Simulation summary

| formula | space group | theory | net magnetization [μB/atom] |
|---|---|---|---|
| Cu$_2$MgGeSe$_4$ | I$\bar{4}$ | r2SCAN+rVV10 | 0.00 |
| Ni$_3$Pt$_4$Sn | I4/mmm | r2SCAN meta-GGA | 0.41 |
| BaLa$_2$O$_4$ | Pnma | r2SCAN+rVV10 | 0.00 |
| AgZn$_2$AlS$_4$ | I$\bar{4}$2m | r2SCAN+rVV10 | 0.00 |